Calculated properties

Compound, Symmetry, Case, Functional, Remark, Result
tetragonal BeAl2SiN4, "I-42m, no. 121", -, r2SCAN+rVV10, -, shear modulus of elasticity 149 GPa; elastic modulus (E) 365 GPa
trigonal ordered HgTe0.2S0.8, "P3m1, no. 156", (10-10) slab, r2SCAN+rVV10, -, surface energy γ 0.26 J/m²
silver subfluoride (Ag2F), "P-3m1, no. 164", (01-12) slab, r²SCAN, -, workfunction 4.93 eV
Ti2GeO5, Pmmn, -, HSE06, -, formation energy -2.50 eV/atom
orthorhombic CaTi2SnO6, "Pmc2_1, no. 26", -, r²SCAN, -, B0 122 GPa
YSb3Se6, P21/m, (001) surface, r2SCAN+rVV10, -, surface energy γ 0.25 J/m²
CaGa2N2, R-3m, -, r²SCAN, -, B0 135 GPa
DyAsO4, I41/amd, -, DD-r2SCANH, 4f levels left out, calculated band gap Eg 7.80 eV
orthorhombic Er6Ga2Al, "Pnma, no. 62", "wavelength: 633, thickness: 10", "r2SCAN+rVV10, from the optical spectrum", -, plasma frequency of the conduction electrons 2.33 eV
rhombohedral TiMoC2, "R-3m, no. 166", (10-14) slab, r²SCAN, -, workfunction 3.88 eV
tetragonal AgGa5Se8, "P-42m, no. 111", -, r²SCAN, -, B0 39 GPa
Ti5VC5, C2/m, (010) surface, r²SCAN, -, surface energy γ 1.65 J/m²
orthorhombic Lu2WO6, "P2_12_12_1, no. 19", (101) slab, r²SCAN, -, surface energy γ 1.15 J/m²
Ba2H2O, Ibam, (110) surface, r²SCAN, -, valence band maximum below the vacuum level 3.82 eV
Na2OsO4, P-62m, -, r2SCANh, -, magnetic moment 0.00 Bohr magnetons per atom
NaSrB12, Fm-3m, -, "r2SCAN, with faces that a learned potential relaxed and DFT didn't", -, E_form of a 5 nm particle from MLFF-relaxed slabs not re-relaxed in DFT -0.143 eV/atom